Calculated properties

HfZrSi$_{2}$O$_{8}$ in I$\bar{4}$, #82, nitrogen replacing oxygen (N$_\text{O}$) (site 1 of 2), 1 in 16
functional: SevenNet-l3i5 (machine-learned potential)
substitution energy: 4.94 eV

TiNbH$_{4}$ in R$\bar{3}$m, #166, zirconium replacing titanium (Zr$_\text{Ti}$), 1 in 4
functional: DFT-PBEsol
substitution energy: -0.05 eV

Ta$_{3}$Al$_{5}$ in P4/mmm, #123, indium replacing aluminum (In$_\text{Al}$) (next to 8 Al and 4 Ta), 1 in 20
functional: r2SCAN+rVV10
remark: doubtful: it includes the strain energy of another functional's geometry
substitution energy: 0.88 eV

Cd$_{2}$SeTe in R3m, #160, phosphorus replacing selenium (P$_\text{Se}$), 1 in 7
functional: DFT-r2SCAN
substitution energy: 2.06 eV

Ga$_{3}$AsSb$_{2}$ in Pm, #6, tin replacing gallium (Sn$_\text{Ga}$) (site 3 of 6), 1 in 12
functional: DFT-r2SCAN
remark: doubtful: it includes the strain energy of another functional's geometry
substitution energy: 1.06 eV

Mo$_{6}$IrPt in Pm$\bar{3}$, #200, silver replacing platinum (Ag$_\text{Pt}$), 1 in 4
functional: MACE-MPA-0 (machine-learned potential)
substitution energy: 2.16 eV

GeSi$_{5}$ in C2/m, #12, gallium replacing germanium (Ga$_\text{Ge}$), 1 in 6
functional: DFT-PBEsol
substitution energy: 0.48 eV

InGaPAs in R3m, #160, silicon replacing phosphorus (Si$_\text{P}$), 1 in 7
functional: DFT (LDA)
substitution energy: 1.74 eV